Computed values

formula, space group, functional, shear modulus (Hill average) [GPa], Young's modulus (Hill average) [GPa], elastic constant C11 [GPa], elastic constant C12 [GPa], elastic constant C13 [GPa], elastic constant C33 [GPa]
PtSrZn4, #187, SevenNet-l3i5 (machine-learned potential), 18.96, 52.01, 76.35, 52.49, 61.47, 136.0